Computed values

ZrNb₅C₄ [#156]
functional: PBEsol
N(E) within ~0.2 eV of EF: 0.603 states/eV per atom